compound; system; method; remark; result
a 2-atom Ir cluster on α-cristobalite SiO2(101) with 4.9 NH2 per nm²; unreacted with the surface; rev-vdW-DF2; "the same calculation in r2SCAN+rVV10 missed its lab check; may include a change of the surface itself; rests on an intact structure that is metastable against reacting with the surface; the surface is metastable, as it has a lower form"; energy of the heaped or upright form less the flat-lying form 0.29 eV
gaseous Ba(OtBu)2; -; PBE0-D3(BJ); -; "coordination bond length Ba-O, central atom to ligand 2.252 Å; q(Ba) of the central atom, IAO 1.95 e; QTAIM atomic charge q(Ba) at the central atom 1.58 e"
gas-phase EI fragmentation Ir(O)H2 + e⁻ → [Ir(O)H]⁺ + H + 2e⁻; -; r²SCAN-D4//ωB97X-D3(BJ); not checked against measurements; thermodynamic threshold energy at 0 K 12.28 eV
baddeleyite-type HfO2; fluorine substituting for oxygen, on the O site with 3 Hf neighbours at a mean 2.08 Å, net spin 1 μB at charge 0 and 0 μB at charge -1; DD-r²SCAN; "a lower electronic state was found; such barriers missed their lab check, and real ones can be far lower"; "classical electron capture barrier at charge 0 from the configuration coordinate diagram 0.04 eV; Marcus electron-capture barrier, q = 0 0.04 eV"